## Au [Fm-3m], Ca substituting for Au, 1.85% Ca
GGA-PBEsol results
N(E) within ~0.4 eV of EF: 0.290 states/eV per atom